Calculated properties

WSi2 (I4/mmm), interstitial Si / PBEsol (remark: the same calculation in r2SCAN missed its lab check on diffusion in compounds; may not be converged with the cell's size) / activation energy for diffusion in the basal plane (formation + migration), stoichiometric crystal at 300 °C 6.33 eV / activation energy for diffusion along c (formation + migration), stoichiometric crystal at 300 °C 8.23 eV